G0W0 from r²SCAN (with r²SCAN's spin-orbit coupling added) gives W2SiS6 [No. 3] a computed spin-orbit-corrected G0W0 minimum direct gap of 2.14 eV and a computed energy difference between the lowest direct and fundamental quasiparticle gaps (G₀W₀ including spin–orbit coupling) of 0.00 eV.
G0W0 from r²SCAN (with r²SCAN's spin-orbit coupling added) gives chalcopyrite CdSiAs2 a computed spin-orbit-corrected G0W0 minimum direct gap of 1.45 eV and a computed energy difference between the lowest direct and fundamental quasiparticle gaps (G₀W₀ including spin–orbit coupling) of 0.00 eV.
G0W0 from r²SCAN (with r²SCAN's spin-orbit coupling added) predicts that ordered MgSe0.75S0.25 [No. 221] has a computed spin-orbit-corrected G0W0 minimum direct gap of 3.64 eV and a computed energy difference between the lowest direct and fundamental quasiparticle gaps (G₀W₀ including spin–orbit coupling) of 0.00 eV.
G0W0 from r²SCAN (with r²SCAN's spin-orbit coupling added) gives Sb8Se9S3 [P-1] a computed spin-orbit-corrected G0W0 minimum direct gap of 1.54 eV and a computed energy difference between the lowest direct and fundamental quasiparticle gaps (G₀W₀ including spin–orbit coupling) of 0.08 eV.